Q: What does HSE06 ΔSCF on r2SCAN+rVV10 geometries give for a surface Al atom (bonded to 5 O, and to F of the adsorbate; 2.1 Å below the adsorbate-free surface's top heavy atom) beside intact adsorbed CH2F2 on amorphous Al2O3 with 7.2 OH per nm² (coverage 0.90 per nm²) (remark: its lab check passed, but had no case like this; one small patch, and a learned potential made the glass; the surface is metastable, as it has a lower form)?
A: The core-level Al 2p3/2 binding-energy shift (relative to the substrate's own line) is 0.93 eV.